We ran r2SCAN ΔSCF on r2SCAN+rVV10 geometries on a Sr atom (bonded to 10 C) of gaseous bis(cyclopentadienyl)strontium (SrCp2) (free molecule) (remark: its lab check passed, but lacked some of these elements; its calibration, in a metal, may not carry over) and found that its E_B(Sr 3d5/2) (E_vac = 0, calibrated to one experimental line) is 139.68 eV.